Computed values

[PBEsol] Li2Al2SiS6 in Cc, #9: wavenumber of the lowest-lying optical phonon at the Brillouin zone centre (negative if imaginary) = 57.22 cm^-1
[r²SCAN] Sr2Ti2Sb2OF2 in I4/mmm, #139, (001)-plane biaxial strain: +2.25%: wavenumber of the lowest-lying optical phonon at the Brillouin zone centre (negative if imaginary) = 74.75 cm^-1